Simulation summary

Q: What does r²SCAN-D4//ωB97X-D3(BJ) give for gas-phase negative ion formation via e⁻ + ZnHI → ZnH + I⁻ (remark: not checked against measurements)?
A: The thermochemical threshold energy at 0 K is 0.39 eV.

Task: estimate the PBEsol result for the band of the skeletal bend at Hf bonded to three Cl and two O (mixed with the antisymmetric Hf-O stretch of O bonded to four Hf; antisymmetric Hf-O stretch of O bonded to three Hf; the lower in wavenumber of 2 such; one mode per cell) at the reacting site after the step HfCl4 → HfCl3* + Cl* on clean monoclinic HfO₂(1̄11) surface (1.3 nm² cell) (remark: not checked against measurements; the product may have lower forms; less sure, as it couples to atoms that were held; rough, from few k-points).
Answer: infrared intensity (per cell, summed over both in-plane directions) 430 km/mol